Zn4AsS2Br (#82), (102) surface; r2SCAN meta-GGA; surface energy: 0.5 J/m^2
Tc4Cr4Mo4Si23 (#1), (4-21) surface, NM calculation; r2SCAN meta-GGA (remark: may be polar); surface energy: 2.1 J/m^2
AlGaBeSiN4 (#7), (110) surface; r2SCAN meta-GGA (remark: may be polar); surface energy: 2.2 J/m^2
Ge8Se7S (#9), (011) surface; r2SCAN+rVV10; surface energy: 0.4 J/m^2
Ga2ZnTeSe3 (#1), (101) surface; r2SCAN+rVV10; surface energy: 0.6 J/m^2
Au2NbTi2 (#139), (001) surface; r2SCAN+rVV10; surface energy: 1.7 J/m^2
MgCdSiS4 (I-4), (110) surface; r2SCAN+rVV10; surface energy: 0.6 J/m^2
scheelite-type barium tungstate (#88), (114) surface; r2SCAN meta-GGA; surface energy: 0.6 J/m^2
SnTiMg2As4 (#121), (001) surface; r2SCAN+rVV10 (remark: may be polar); surface energy: 1.6 J/m^2
Al5Ir5Os5Ti2ZrHf2 (#5), (301) surface; r2SCAN meta-GGA; surface energy: 2.8 J/m^2
Zr15HgPb16O48 (#146), (01-12) surface; r2SCAN meta-GGA (remark: may be polar); surface energy: 0.8 J/m^2
Ir2Rh5Ta4Hf2Sb7 (#1), (21-3) surface; r2SCAN meta-GGA (remark: may be polar); surface energy: 1.8 J/m^2
HfZr2Cl6 (Cm), (13-2) surface; r2SCAN+rVV10; surface energy: 0.7 J/m^2
YLu2N3 (#164), (10-12) surface; r2SCAN meta-GGA; surface energy: 1.2 J/m^2
PtGe3O8 (#12), (20-1) surface; DFT (PBEsol); surface energy: 1.1 J/m^2
Al3Os2 (#139), (001) surface; r2SCAN meta-GGA; surface energy: 1.5 J/m^2